With PBE+D3(BJ), we obtain for Sb2SeTe2 [P1] a lattice constant a of 4.192 Å, a lattice parameter b of 10.11 Å and a cell parameter along the c axis of 11.08 Å.
With HSEsol, we obtain for the (100) surface plane of InGaP2 [Pmn21] (d_slab = 4.0 Å) a conduction band minimum below the vacuum level of 3.50 eV.
Calculations on SiGeN2O [P21] with PBEsol yield an enthalpy of formation of -1.17 eV per atom.
Calculations on Mo2V2Se3Te5 [Pm] with PBE+D3(BJ) yield a lattice constant a of 6.174 Å, a lattice parameter b of 3.354 Å, a cell parameter along the c axis of 12.64 Å, a ρ of 7.413 g/cm³, a ⟨dNN⟩ of 2.612 Å and a β (conventional cell) of 90.80 degrees.
With vdW-DF-cx, we obtain for a sheet of 2H-MoTe2 [P63/mmc] (2 layers) (remark: doubtful) a conduction-band effective mass of 0.57 m0.
With vdW-DF-cx, we obtain for the (001) surface plane of CoPtNi [P2/m] (d_slab = 6.4 Å) a computed band gap Eg of 0.00 eV.
With PBEsol, we obtain for neutral interstitial C in face-centered cubic magnesium (27-atom simulation cell, with respect to the elemental phases) a formation energy E_f of 0.88 eV.
Calculations on the (010) surface plane of Ba2LaNbO6 [C2/m] (d_slab = 12.3 Å) with PBEsol (remark: doubtful: it includes the strain energy of another functional's geometry) yield an E_surf of 1.09 J/m^2.
Calculations on the (11-20) surface plane of Co2NiSi6 [P-3m1] (d_slab = 3.8 Å) with LDA yield a density of states within about 0.2 eV of the Fermi energy of 0.486 states/eV per atom.
With r2SCAN+D3(BJ), we obtain for the (010) surface of InSb [Pmmn] (9.1 Å film) a density of states within about 0.2 eV of the Fermi energy of 0.678 states/eV per atom.
Calculations on W2MoSi6 [Fmmm] with PBE yield a density of states within about 0.4 eV of the Fermi energy of 0.133 states/eV per atom.
Calculations on Ag2In2TeSe3 [Fmm2] with MACE-MPA-0 (machine-learned potential) yield a G_Hill of 11.40 GPa, a Young's modulus E in the Hill approximation of 31.16 GPa, a highest zone-center phonon frequency of the computed cell of 180.1 cm-1, an alloy formation enthalpy from the P-4m2 parent compounds AgInTe2 and AgInSe2 of 1.638 meV per atom, a ν (Hill average) of 0.367 and a polycrystalline longitudinal sound velocity of 3.138 km/s.
With r2SCAN+rVV10, we obtain for rhombohedral molybdenum disulfide a conduction-band effective mass of 0.60 m0. When MoS2 (P63/mmc) is measured, the electron mass is 0.85 m_e (approximate, electron-doped surface layer, density of order 1e13 cm-2, ARPES).
Calculations on a neutral Ge vacancy (site 4 of 7) in Ge7Si5 [P3m1] (Ge-rich limit, 48-atom supercell) with PBEsol (remark: doubtful) yield a formation energy E_f of 2.19 eV.
Calculations on AuGaSeTe [R3m] with PET-OMAD-S (machine-learned potential) yield a volume per atom of 27.2 A^3/atom.
With r2SCAN, we obtain for the (11-20) surface plane of delafossite LaCuO2 (d_slab = 7.7 Å) an E_surf of 0.81 J/m^2.
With optB88-vdW, we obtain for GeSb2S2Te2 [R3m] an incompressibility of 40 GPa.
Calculations on TaNbCN [R3m] with PBE yield a density of states within about 0.2 eV of the Fermi energy of 0.293 states/eV per atom and an average Fermi velocity of 7.966 10⁵ m/s.
Calculations on a neutral Ga vacancy in GaBBi2 [P3m1] (36-atom simulation cell, with respect to the elemental phases) with PBE yield a formation energy E_f of -0.63 eV.
With r2SCAN, we obtain for the (11-20) surface plane of CaSiGe [R3m] (d_slab = 11.7 Å) a ⟨dNN⟩ of 2.606 Å, a separation of the film's two opposite outermost atomic planes of 10.07 Å and a minimum interatomic distance of 2.361 Å.
Calculations on a (110) film of SiO2 (about 11 Å thick, with S for the outermost O) with LDA yield a conduction band minimum below the vacuum level of 4.38 eV.
Calculations on PtAuSn8 [C222] with SevenNet-0 (machine-learned potential) (remark: without LO-TO splitting) yield a highest phonon wavenumber at q = 0 (without LO–TO splitting) of 134 cm-1.
Calculations on a two-dimensional (2D) nanosheet of Hf2SSe3 [Pm] (3 ML) with r2SCAN+D3(BJ) (remark: doubtful) yield a valence band maximum below the vacuum level of 6.01 eV.
Calculations on ZnCd3Te3Se [R3m] with LDA yield an incompressibility of 51 GPa.